{"formula": "Sn4Te10V", "sg": "P-3m1", "xc": "BEEF-vdW", "computed band gap [eV]": 0.00}
{"formula": "CaZn", "sg": "Pnma", "xc": "DFT (LDA)", "incompressibility [GPa]": 37}
{"formula": "Pb3Ti5", "sg": "Cmmm", "xc": "MGGAC", "electronic density of states near the Fermi level (within about 0.2 eV) [states/eV per atom]": 1.038}
{"formula": "Pb2MnWO6", "sg": "C2/m", "xc": "DFT-PBEsol", "max. atomic spin moment ms [μB]": 4.342}
{"formula": "CoAl5", "sg": "P-3m1", "xc": "PBEsol+DMFT", "maximum long-time d-shell magnetic moment in the paramagnetic phase [μB]": 0.365, "largest unscreened (instantaneous) d-shell local moment [μB]": 1.425, "quasiparticle mass renormalisation": 1.460}
{"formula": "RbKNaAs", "sg": "P63mc", "case": "on the lattice of RbKNaSb", "xc": "LC-ωPBE", "computed Eg (direct) [eV]": 4.246}
{"formula": "PdIn5", "sg": "P4/mmm", "case": "-0.75% uniaxial strain along [110]", "xc": "r²SCAN+rVV10", "electronic density of states near the Fermi level (within about 0.2 eV) [states/eV per atom]": 0.351, "energy difference ΔE with respect to the unstrained lattice [meV atom⁻¹]": 0.221, "uniaxial tensile stress (negative in compression) [GPa]": -0.399}
{"formula": "C16H14IN3S2", "sg": "P1", "case": "at 6 GPa", "xc": "PBEsol+D3", "remark": "doubtful", "hole effective mass mh* harmonically averaged over directions [m0]": 5.069}
{"formula": "AuLaO2", "sg": "Pnnm", "case": "(010)-plane biaxial strain: +1%", "xc": "DFT (r2SCAN)", "energy difference ΔE with respect to the unstrained lattice [meV atom⁻¹]": 1.511, "avg. in-plane stress (+ = tension) [GPa]": 1.595}
{"formula": "Ge2Nb2SiTi3Zr", "sg": "Amm2", "case": "(010)-plane biaxial strain: -2.4%", "xc": "DFT (LDA)", "electronic density of states near the Fermi level (within about 0.2 eV) [states/eV per atom]": 0.398}
{"formula": "Cr7Ge", "sg": "Pm-3", "xc": "r²SCAN+rVV10", "electronic density of states near the Fermi level (within about 0.2 eV) [states/eV per atom]": 0.750}
{"formula": "As2Cu3Na3S6Se2", "sg": "P1", "xc": "DFT-PBEsol", "atomic volume [Å^3/atom]": 21.8}
{"formula": "Co3GeSi", "sg": "Cmcm", "case": "(001)-plane biaxial strain: -0.8%", "xc": "PET-OMat-S (machine-learned potential)", "atomic volume [Å^3/atom]": 11.9}
{"formula": "PbSi4C3Ge2", "sg": "Imm2", "xc": "DFT (LDA)", "computed band gap [eV]": 0.00}
{"formula": "AgCrP2S6", "sg": "P2/c", "case": "uniaxial strain ε = +2.4% along [001]", "xc": "rev-vdW-DF2", "remark": "not the ground state; doubtful", "hole effective mass mh* harmonically averaged over directions [m0]": 1.105}
{"formula": "AsBiCs3Na2Rb", "sg": "P3m1", "xc": "vdW-DF2", "enthalpy of formation [eV/atom]": -0.44}